Calculated properties

Crystal	Space group	System	Functional	Remark	Result
Zr4WC5	R-3m	-1.2% uniaxial strain along [0001]	CHGNet 0.3.0 (machine-learned potential)	-	energy relative to the unstrained structure 0.970 meV per atom; uniaxial normal stress (compression negative) -2.172 GPa
SnSi2CGe2	P3m1	uniaxial strain ∥ [0001]: -1%	DFT-PBEsol	-	energy relative to the unstrained structure 1.144 meV per atom; uniaxial normal stress (compression negative) -1.856 GPa
ordered AlP0.875As0.125	R3m	(0001) in-plane biaxial strain of +1.5%	PET-OMAD-S (machine-learned potential)	-	energy relative to the unstrained structure 4.996 meV per atom; avg. in-plane stress (+ = tension) 2.516 GPa
ordered Ga0.5Al1.5O3	R3	+3.6% shear deformation between [11-20] and [0001]	MACE-MPA-0 (machine-learned potential)	-	energy relative to the unstrained structure 4.252 meV per atom; shearing stress 4.183 GPa
ZnPbI4	P3m1	(0001) in-plane biaxial strain of +2.4%	CHGNet 0.3.0+D3(BJ) (machine-learned potential)	-	energy relative to the unstrained structure 3.934 meV per atom; avg. in-plane stress (+ = tension) 0.776 GPa
Cu2S	Pn-3m	-1.5% biaxial strain in the (001) plane	DFT (LDA)	-	energy relative to the unstrained structure -0.042 meV per atom; avg. in-plane stress (+ = tension) 0.007 GPa
W2NbGe3Si3	I4mm	+2% biaxial strain in (100), no Poisson relaxation	DFT-r2SCAN	doubtful	energy relative to the unstrained structure 15.50 meV per atom
CdCl2	R-3m	-1% biaxial strain in the (0001) plane	DFT (LDA)	-	energy relative to the unstrained structure 1.035 meV per atom; avg. in-plane stress (+ = tension) -0.714 GPa
GaInCu2Se4	I-4	+3% biaxial strain in (100), no Poisson relaxation	CHGNet 0.3.0 (machine-learned potential)	-	energy relative to the unstrained structure 14.52 meV per atom; avg. in-plane stress (+ = tension) 3.042 GPa
GeSi7	Amm2	-0.5% uniaxial strain along [001]	GFN1-xTB (tight binding)	-	energy relative to the unstrained structure 0.154 meV per atom; uniaxial normal stress (compression negative) -0.436 GPa
Al4Ni15Ti	P4/mmm	(110) in-plane biaxial strain of -0.75%	EAM (force field)	-	energy relative to the unstrained structure 0.936 meV per atom; avg. in-plane stress (+ = tension) -1.675 GPa
ScTaS2	P-3m1	+4.5% biaxial strain in the (11-20) plane, other dimensions held	SevenNet-l3i5 (machine-learned potential)	-	energy relative to the unstrained structure 56.87 meV per atom; avg. in-plane stress (+ = tension) 10.88 GPa
ZnMn2S3	Immm	uniaxial strain ∥ [001]: +3%	MACE-MPA-0 (machine-learned potential)	not the ground state	energy relative to the unstrained structure 3.795 meV per atom; uniaxial normal stress (compression negative) 2.274 GPa
ordered Hf0.5Zr0.5O2	P21/m	(010) in-plane biaxial strain of -0.5%	PET-MAD-S 1.6 (machine-learned potential)	-	energy relative to the unstrained structure 0.523 meV per atom; avg. in-plane stress (+ = tension) -1.538 GPa
ordered Ge0.75Si0.25	R3m	(11-20) in-plane biaxial strain of +2.4%	DFT-r2SCAN	-	energy relative to the unstrained structure 14.47 meV per atom; avg. in-plane stress (+ = tension) 4.102 GPa
alpha-titanium	-	uniaxial strain ∥ [11-20]: +3%	PET-OMat-S (machine-learned potential)	-	energy relative to the unstrained structure 7.250 meV per atom; uniaxial normal stress (compression negative) 3.490 GPa
molybdenum(IV) sulfide (MoS2)	-	sheet, -1.6% in-plane uniaxial strain perpendicular to the shortest lattice vector	DFT-PBE	-	energy relative to the unstrained structure 3.149 meV per atom; σ2D (uniaxial, tensile positive) -2.053 N/m
Mg2OsH6	Fm-3m	-1.5% biaxial strain in the (111) plane	PET-OMat-S (machine-learned potential)	-	energy relative to the unstrained structure 2.068 meV per atom; avg. in-plane stress (+ = tension) -2.673 GPa
NiCo2FeB2	Cm	(010) in-plane biaxial strain of -2%	PET-OMat-S (machine-learned potential)	-	energy relative to the unstrained structure 9.177 meV per atom; avg. in-plane stress (+ = tension) -8.544 GPa
ordered Ge0.25Si0.75	P3m1	(0001) in-plane biaxial strain of +2.4%	CHGNet 0.3.0 (machine-learned potential)	-	energy relative to the unstrained structure 6.725 meV per atom; avg. in-plane stress (+ = tension) 1.857 GPa
lead monoselenide (PbSe)	-	sheet, -1% in-plane biaxial strain	MACE-MPA-0 (machine-learned potential)	-	energy relative to the unstrained structure 2.220 meV per atom; mean in-plane stress (σxx + σyy)/2 (negative in compression) -0.754 N/m
MoPt2-type Ni2V	-	+1.5% biaxial strain in (010), no Poisson relaxation	MEAM (force field)	doubtful: it relaxed to a cell whose proportions differ from the given one's by over 8%	energy relative to the unstrained structure 8.721 meV per atom; avg. in-plane stress (+ = tension) 7.362 GPa
Zn2Cd2S3Se	P3m1	(0001) in-plane biaxial strain of -3%	Stillinger-Weber (force field)	-	energy relative to the unstrained structure 18.85 meV per atom; avg. in-plane stress (+ = tension) -4.412 GPa
Li2Zn2PAs	R3m	+3.6% biaxial strain in the (0001) plane	CHGNet 0.3.0 (machine-learned potential)	-	energy relative to the unstrained structure 8.506 meV per atom; avg. in-plane stress (+ = tension) 2.241 GPa